DFT results

IrAl$_3$ (P6$_3$/mmc); TASK (remark: not checked against measurements; the lattice has imaginary phonons at 295 K in one or more functionals); combined area of the spin-up and spin-down Fermi surfaces: 9.03 Å⁻²; ⟨v$_F$⟩: 7.08 ×10⁵ m/s; N(E$_F$): 0.151 states/(eV atom)
CHCHC on the Sc/Si-terminated ScSi(010) surface (c < a < b setting); optB88-vdW//rev-vdW-DF2 (remark: the same calculation in rev-vdW-DF2 missed its lab check); formation energy referenced to gas-phase CH$_4$ and H$_2$: 3.30 eV
aqueous [Ce(C$_2$O$_4$)(OH)(H$_2$O)$_4$] complex, distorted capped trigonal prismatic, doublet, ligand bound by 2 carboxyl O; ligand, in any protonation state: oxalate; ωB97M-V/SMD//B3LYP-D4 with no outer waters (remark: a structure keeps a stray imaginary mode); IAO partial charge of Ce: 1.43 e; intrinsic atomic orbital charge on the oxalate ligand: -1.50 e; average IAO charge per water ligand: 0.15 e; IAO fragment charge of the hydroxido ligand: -0.51 e; IAO charge on the most positive H: 0.428 e; atomic spin population of cerium: 1.01
pristine (10-10)-oriented slab of wurtzite-phase ZnO, C atom (in C2H6N; bonded to 3 H and N; one of 4 alike) of the adsorbed product of the step Hf(NMe2)3* → Hf(NMe2)2* + NMe2* (earlier: Hf(NMe2)4 dissociates at its bond to NMe2), adsorbate coverage of 0.75 per nm²; r2SCAN+rVV10 (remark: the product may have lower forms); minimum C–H bond length: 1.09 Å; length of the longest carbon–hydrogen bond: 1.11 Å; internuclear distance of the carbon-nitrogen bond: 1.46 Å; height z (z = 0 at the top heavy atom of the adsorbate-free surface): 2.1 Å
4H-SiC, C-site Er, 4H polytype, C k site, charge state +3, off-site Er resembling an interstitial-vacancy pair, free-carrier scattering neglected, directionally averaged; PBEsol (partly with r2SCAN force constants) + T-matrix and Boltzmann transport (remark: the same calculation in r2SCAN missed its lab check on dopants that give free carriers; the defect's scattering is probably a little low; from a small supercell, whose images affect the defect strongly; sensitive to a small gap between the defect's levels); threshold defect concentration (10% decrease in lattice thermal conductivity κ$_{lat}$, 300 K): 7.9e+17 cm⁻³; threshold defect concentration (50% decrease in lattice thermal conductivity κ$_{lat}$, 300 K): 1.3e+19 cm⁻³
electron-induced heterolytic cleavage RhBr(CO)$_3$ → Rh(CO)$_3$⁺ + Br⁻ in the gas phase; B2GP-PLYP-D3(BJ)//ωB97X-D3(BJ) (remark: not checked against measurements); thermochemical threshold at 0 K: 7.57 eV
YAuSn (P63mc), r2SCAN structure; r2SCAN + Boltzmann transport with a constant mean free path (remark: not checked against measurements); three-axis average of the transverse orbital MR at a field-mean free path product of 100 T nm: 1.7 %; three-axis average of the transverse orbital MR at a field-mean free path product of 1000 T nm: 100 %; orbital LMR at B × MFP = 100 T nm (mean of three axes): 0.29 %; orbital LMR at B × MFP = 1000 T nm (mean of three axes): 8.3 %
hydroxylated cubic bixbyite In$_2$O$_3$(111) (3.4 bridging OH/nm²), Cl atom (in Cl3Hf; bonded to Hf; one of 3 alike) of the adsorbed product of the step O-H* + HfCl4 → O-HfCl3* + HCl, adsorbate coverage of 0.56 per nm²; HSE06 ΔSCF on r2SCAN+rVV10 geometries (remark: its lab check passed, but had no case like this; the product may have lower forms); Cl 2p3/2 XPS peak position on a binding-energy scale zeroed at the adsorbate-free surface's vacuum level and calibrated with one measured line: 203.12 eV
amorphous SiO2 with one OH group to six Si (modelled as Si36O75H6), reaction Si-O + NH3 → Si-NH2 + H-O of one molecule with one Si-O bond, at one 1.62 Å bond picked for a low product, with the attacked Si bonded to 4 O, and the leaving O to 2 Si at an angle of 152° to the bond; r2SCAN+rVV10 (remark: the glass is a bond-switching model; rough, as the saddle's unstable mode wasn't resolved); ZPE correction to the TS energy (relative to the gas-phase molecule and the empty glass): 0.12 eV
211 MAX phase AlNb$_2$C; LAK (remark: not checked against measurements); ρλ along the a axis at constant λ: 10.0 ×10⁻¹⁶ Ω m²; c-axis ρ₀λ figure of merit in the constant-mean-free-path approximation: 43.6 ×10⁻¹⁶ Ω m²; (ρ₀λ)_avg, average over transport directions, constant mean free path: 13.5 ×10⁻¹⁶ Ω m²
the reaction Ir(EtCp)(CO)2(g) + 1/2 H2O2(g) → Ir(s) + cyclo[C(CHCH3)CHCHCHCH](g) + 2 CO(g) + H2O(g); r2SCAN+rVV10//rev-vdW-DF2 (remark: this method missed its lab check, putting depositions too far uphill); reaction energy from total electronic energies: 0.81 eV; ΔG$_{rxn}$ (200 °C, each gas at 1 bar): -1.19 eV; ΔG$_{rxn}$ (300 °C, each gas at 1 bar): -1.56 eV; ΔG$_{rxn}$ (400 °C, each gas at 1 bar): -1.93 eV
aqueous reaction Si(NHSiH$_3$)(NH$_2$)$_2$-NHSiH$_3$ + HF$_2$⁻ (Si–N scission, SiN_x cluster model), with 3 extra explicit water molecules and 1 M etchant, via an associative route; r2SCAN-D4/SMD//B3LYP-D4 (remark: this method missed its lab check); relative Gibbs energy of intermediate 4 (adduct, 25 °C, separated reactants taken as zero): 4.2 kJ mol⁻¹; free energy of intermediate 5 (adduct) at 25 °C with respect to the separated reactants: 3.7 kJ mol⁻¹; G$_{rel}$ of the 4th TS (Si–N bond-breaking step, 25 °C, separated reactants as reference): 8.0 kJ mol⁻¹; ΔG$_{PC}$ relative to isolated reactants (T = 25 °C): -41.8 kJ mol⁻¹
Cu adatom on monolayer 1H-MoS$_2$ (free-standing, one S vacancy in the upper face) under 2% biaxial tension, TS for passing through the sheet; r2SCAN+rVV10; structural deformation energy of the sheet: 4.25 eV
aqueous GaCl$_2$(H$_2$O)-SbH$_2$ + HF reaction (Ga–Sb cleavage, GaSb cluster model), extra explicit waters: 3, etchant: 1 M, path: new group binds to the metal first; PBE0-D3(BJ)/SMD//B3LYP-D4 (remark: this method missed its lab check; includes the metal's uptake of water; the metal may hold too few waters); Gibbs free energy of the reactant complex relative to the separated reactants at 25 °C: -1.1 kJ mol⁻¹; first transition-state free energy with respect to infinitely separated reactants (gallium–fluorine bond formation and hydrogen transfer, 25 °C): 35.8 kJ mol⁻¹; ΔG of the first intermediate (bond unbroken, new non-aqua ligand on the metal) vs. separated reactants at 25 °C: -2.2 kJ mol⁻¹; G(TS2) − G(separated reactants) for H transfer at 25 °C: 69.7 kJ mol⁻¹; relative Gibbs energy ΔG of INT2 (bond uncleaved, incoming non-water group bound to the metal, 25 °C, separated reactants as zero): 51.4 kJ mol⁻¹; free energy of the third transition state (Ga-Sb bond breaking) with respect to the isolated reactants at 25 °C: 58.9 kJ mol⁻¹
α-cristobalite SiO2(101) with 4.9 NH2 per nm², reaction N-H* + AlCl3 → N-AlCl2* + HCl (first ligand exchange), 1.63 nm² cell; transition-state theory on HSE06-D3(BJ)//r2SCAN+rVV10 (remark: r2SCAN+rVV10 missed its lab check on barriers; a higher saddle may lie on the way; the products lie above the transition state; the surface is metastable, as it has a lower form); log k (base 10, s⁻¹) referenced to the adsorbed state, T = 100 °C: -2.9; log k (base 10, s⁻¹) referenced to the adsorbed state, T = 200 °C: 0.2; log k (base 10, s⁻¹) referenced to the adsorbed state, T = 300 °C: 2.2; log k (base 10, s⁻¹) referenced to the adsorbed state, T = 400 °C: 3.6
wurtzite GaN with 4.17% Mg and 4.17% Ge on the cation sublattice, 0 GPa, Ga$_{44}$Mg$_2$Ge$_2$N$_{48}$ quasirandom supercell, single configuration; DFT-HSE06 (remark: this method missed its lab check); computed energy band gap (counting any defect levels): 3.15 eV
substitutional Sb on the Ti site in amorphous Ti$_{42}$C$_{17}$N$_{41}$, site average; PBEsol on r2SCAN geometries (remark: not checked against measurements; a learned potential made the glass); formation energy of the substitutional atom, bulk Sb and Ti references: 5.79 eV
*WO$_2$Br$_2$ → *WO$_2$Br + *Br over W(110); harmonic transition-state theory on RPBE//rev-vdW-DF2 (remark: a bond is so stretched that an adsorbate may be little more than its pieces); log10 of the forward rate coefficient in s⁻¹ at 200 °C: 9.3; log10 of the forward rate coefficient in s⁻¹ at 300 °C: 9.9; log10 of the forward rate coefficient in s⁻¹ at 400 °C: 10.3
SiBrI$_3$ adsorbed on Si-terminated TiSi$_2$(111) (Strukturbericht C54); detailed balance with unit sticking on r2SCAN+rVV10//rev-vdW-DF2 (remark: the same calculation in rev-vdW-DF2 missed its lab check on binding energies); log10 of the rate constant for desorption in s⁻¹ at 200 °C: 10.6; log10 of the rate constant for desorption in s⁻¹ at 300 °C: 11.7; log10 of the rate constant for desorption in s⁻¹ at 400 °C: 12.5
bond scission in CH$_3$CH$_2$CH$_2$CH$_2$* yielding CH$_3$CH$_2$CH$_2$CH* + H* on hexagonal MoSi$_2$(10-11) terminated by Si atoms; optB88-vdW//rev-vdW-DF2 (remark: the same calculation in rev-vdW-DF2 missed its lab check); activation barrier relative to the adsorbed reactant: 0.86 eV
the reaction NbCp(CO)4* → Nb(cyclo[CCHCHCHCH])(CO)4* + H* on Si-terminated NbSi2(10-12) precovered with 15.6 Nb per nm², 2.05 nm² cell; harmonic transition-state theory on r2SCAN+rVV10//rev-vdW-DF2 (remark: the same calculation in rev-vdW-DF2 missed its lab check on clean surfaces' barriers; the surface itself rearranges; it may split as it lands; the barrier may be too high, as the path starts above the reactants' lowest state; may be too fast, as any rise to the separated fragments isn't counted); log10 of the forward rate coefficient in s⁻¹ at 200 °C: -9.0; log10 of the forward rate coefficient in s⁻¹ at 300 °C: -5.0; log10 of the forward rate coefficient in s⁻¹ at 400 °C: -2.2
one Ni atom on free-standing pristine monolayer 1H-WS2; rev-vdW-DF2 on r2SCAN+rVV10 geometries (remark: not checked against measurements); penetration barrier through the sheet from the landing site: 3.88 eV
Al$_2$Li$_3$ (R-3m), cell and coordinates from the r²SCAN meta-GGA; HSE06 + Boltzmann transport with a constant mean free path (remark: the same calculation in r2SCAN missed its lab check); apparent carrier concentration from the magnitude of the mean Hall coefficient at 295 K: 1.60 ×10²² cm⁻³; Hall mobility per nanometre of carrier mean free path (T = 295 K): 2.28 cm2/V·s
reactant complex of the gas-phase reaction Hf(CH3)2Cp2 + Si(OH)2(OSiH3)2 → Hf(OSi(OH)(OSiH3)2)(CH3)2Cp + CpH, singlet; second reactant: a molecular model of a geminal silanol; surface modeled: silica; ωB97X-D3(BJ); interatomic distance R(Hf-C) for the bond cleaved during the reaction: 2.49 Å; Mayer bond order of the Hf–C bond broken in the reaction: 1.75; interatomic distance R(H-O) for the bond cleaved during the reaction: 0.97 Å; Mayer bond order of the H–O bond broken in the reaction: 0.89; Hf–O separation for the bond created by the reaction: 4.08 Å; bond order (Mayer) of the Hf–O bond formed on going from reactants to products: 0.00
β-Si$_3$N$_4$(0001) (NH$_2$: 6.0 nm⁻², NH: 6.0 nm⁻²), cell's unreacted N-H bonds (16, held in place) around the step N-H* + Hf(NEtMe)4 → N-Hf(NEtMe)3* + HNEtMe, slab model with a cell area of 1.5 nm²; PBEsol Born charges (remark: not checked against measurements; rough, from few k-points); total infrared stretching intensity before the reaction step, polarised perpendicular to the surface: 196 km/mol
single gas-phase pair of neutral As and W atoms, lowest-lying state found, measured from the free-atom dissociation limit; scalar-relativistic LDA (remark: not checked against measurements); interatomic potential at 0.35 Å: 8388.9 eV; interatomic potential at 0.4 Å: 5696.0 eV; interatomic potential at 0.45 Å: 4003.9 eV; interatomic potential at 0.5 Å: 2877.1 eV; interatomic potential at 0.6 Å: 1509.0 eV; interatomic potential at 0.7 Å: 827.7 eV
amorphous-phase InGaZnO$_4$, In atom (with a share of the trapped electrons; neighbours O at 2.15, 2.20, 2.35 and 2.37 Å; nearest metal Zn at 2.88 Å; 1.84 Å from the defect) at an O vacancy (charge 0; the missing O was bonded to 2 In and 1 Zn; nearest metals Zn at 1.7 Å, In at 1.8 Å, In at 2.2 Å, Zn at 2.7 Å and Zn at 3.1 Å); HSE06 ΔSCF on r2SCAN geometries (remark: not checked against measurements; a learned potential made the glass); In 3d BE shift vs. mean In BE of the defect-free film: -0.29 eV
dissociative electron ionisation of isolated B(SiH$_3$) (products: B⁺, SiH$_3$, 2 e⁻); r2SCAN-D4//ωB97X-D3(BJ) (remark: not checked against measurements; a structure keeps a stray imaginary mode); thermochemical threshold at 0 K: 11.27 eV
wurtzite AlN with 8.33% Sr and 8.33% Zr on the cation sublattice, 0 GPa, Al$_{40}$Sr$_4$Zr$_4$N$_{48}$ quasirandom supercell, single configuration; r2SCAN+rVV10; mass density ρ: 3.735 g cm⁻³; effective polar phonon frequency normal to the c axis: 588 cm-1; c-axis effective polar phonon wavenumber: 514 cm-1
dissociative ionization of gaseous SnH(CF$_3$) by electron impact to give SnH + CF$_3$⁺ + 2 e⁻; B2GP-PLYP-D3(BJ)//ωB97X-D3(BJ) (remark: not checked against measurements); thermochemical threshold at 0 K: 11.39 eV
PCl$_3$ on a (2×2)-O overlayer at hcp hollows on Ru(0001), θ_O = 1/4 ML, adsorbed without dissociation, 0.99/nm²; vdW-DF2 (remark: at best metastable, as a reacted form is lower in r2SCAN+rVV10); shortest bond length between an P atom of the adsorbate and an Ru atom of the surface: 2.33 Å
C migration along a Σ3 [1-10](111) symmetric tilt boundary of bcc-Nb; DFT-r2SCAN (remark: this method missed its lab check; a lower structure of the clean boundary exists); activation energy for migration of interstitial C along [1-10]: 1.34 eV; activation energy for migration of interstitial C along [11-2]: 1.39 eV